Computed values

crystal, symmetry, theory, E_form [eV/atom]
bismuth tetrathiophosphate, "Ibca, No. 73", "r2SCAN+rVV10, corrected for spin-orbit coupling", -0.3